First-principles data

Crystal  Space group  System  Functional  Remark  Result
Y2IrIn  P4/mmm  (110) surface, 4.9 Å film  r2SCAN+SOC  -  density of states within about 0.2 eV of the Fermi energy 0.596 states/eV per atom
Al1 Co1 Ir1 Ti1  P4mm  (110) face, 4.3 Å thick layer  HSE03  -  density of states within about 0.2 eV of the Fermi energy 0.584 states/eV per atom
AgAlGeS4  I-4  neutral S vacancy, 35-atom cell, from the pure elements  DFT (LDA)  -  defect formation energy 2.46 eV
Nb2 Rh9 Zn1  P4/mmm  Ti dopant on a Nb site, doped with 12.5% titanium  hybrid DFT (HSE06)  -  density of states within about 0.4 eV of the Fermi energy 0.515 states/eV per atom
Ag7 Rh1  Fm$\bar{3}$m  -  DFT (PBEsol)  -  density of states within about 0.4 eV of the Fermi energy 0.449 states/eV per atom; Hill shear modulus 36.61 GPa; Young's modulus E in the Hill approximation 100.7 GPa; elastic stiffness c11 159.8 GPa; elastic stiffness c12 121.7 GPa; elastic stiffness c44 56.64 GPa
CaTaN2  R-3m  (10-10) surface, 5.4 Å film  MACE-MPA-0 (machine-learned potential)  -  surface formation energy 1.61 J/m2
h-ScRuSi  -  -  r2SCAN+SOC  -  density of states within about 0.4 eV of the Fermi energy 0.271 states/eV per atom
RuRh8  I4/mmm  -  MACE-MPA-0 (machine-learned potential)  -  V/N 14.1 Å³ per atom
Hf1 Ir2 Sc2  P$\bar{3}$m1  neutral Hf-on-Ir antisite, supercell size: 45 atoms, reference: pure elements  PET-OMAD-S (machine-learned potential)  -  defect formation energy 4.42 eV
Hg2 O1 Rb4  C2/m  (010) face, 10.6 Å thick layer  DFT (r2SCAN)  -  surface formation energy 0.19 J/m2
Mo5 Ta1  P$\bar{3}$m1  (10$\bar{1}$0) face, 7.7 Å thick layer  r2SCAN+D3(BJ)-ATM+SOC  -  theoretical E$_{g}$ 0.00 eV
Ga1 Mn1 Pd2  I4/mmm  (100) face, 7.9 Å thick layer  vdW-DF2  doubtful  spin polarization around the Fermi energy -13.91 %
InGa3Se3S  Pm  sheet, 2 layers  HSE06+D3  -  theoretical E$_{g}$ 2.42 eV
Pt7Cu5  C2/m  (010) surface, 4.0 Å film  hybrid DFT (HSE06)  -  density of states within about 0.2 eV of the Fermi energy 0.487 states/eV per atom
β-wolfram  -  Cd substitutional (14-fold site), substituted fraction x = 1/32  DFT (PBEsol)  -  density of states within about 0.4 eV of the Fermi energy 0.475 states/eV per atom
Mo1 Se4 Ta1  Pm  -  r2SCAN+D3(BJ)  -  lattice parameter along the a axis 5.871 Å; b-axis lattice constant 3.385 Å; c-axis length 6.670 Å; ρ 7.778 g/cm^3; average nearest-neighbor distance 2.548 Å; cell angle beta (conventional cell) 107.3 degrees